Simulation summary

formula  symmetry  system  theory  remark  result
BaPdZn2Ge  Imm2  2 GPa  PBEsol  -  DOS within ~0.2 eV of EF 0.387 states/eV per atom
Zn2SeCl2  P-3m1  -  HSE06+D3  -  calculated minimum vertical band gap 2.548 eV
Rb2TeCl4I2  I4/m  lattice parameters set to Cs2TeCl4I2 values  r²SCAN  without LO-TO splitting  highest phonon wavenumber at q = 0 (without LO–TO splitting) 258 cm⁻¹
Zr4RuCu  Cmmm  -  PBEsol  -  DOS within ~0.2 eV of EF 0.633 states/eV per atom; G_VRH 54.38 GPa; E_Hill 144.0 GPa; Hill-averaged Poisson ratio 0.324; polycrystalline longitudinal sound velocity 5.147 km/s; transverse sound velocity vt of the polycrystalline aggregate 2.627 km/s
In2PSb  R3m  -  WC  doubtful: it includes the strain energy of another functional's geometry  heat of formation -0.08 eV atom⁻¹
Nb3CN2  I4/mmm  -  MS0  -  heat of formation -0.83 eV atom⁻¹
Sc4PdNi2Cu  R-3m  applied [0001]–[1-100] shear of +3%  PET-OMAD-S (machine-learned potential)  -  energy relative to the unstrained structure 1.775 meV atom⁻¹; shear stress component 1.185 GPa
NiAs-type TiS  -  ε_[1-100] = -1.2%, uniaxial  PBEsol+DMFT  -  maximum dynamically screened moment of a d shell in the paramagnetic state 0.181 μ_B; maximum instantaneous local moment of a d shell 1.619 μ_B; QP mass enhancement 1.278
inverse Heusler Fe2CoSi  -  +1.5% (001) biaxial strain  HISS  doubtful: the run may have ended in a false, metastable or unconverged electronic or spin state  lowest optical-branch frequency at the BZ center (negative for an imaginary mode) -525.3 cm⁻¹
Be2HgZnTe4  P3m1  -  SevenNet-0 (machine-learned potential)  -  heat of formation -0.31 eV atom⁻¹
TiZrTa2Si2  I4mm  -  N12  -  DOS within ~0.2 eV of EF 0.506 states/eV per atom
LaCu2Pt3  Cmmm  -  r2SCAN+SOC  -  DOS within ~0.2 eV of EF 0.459 states/eV per atom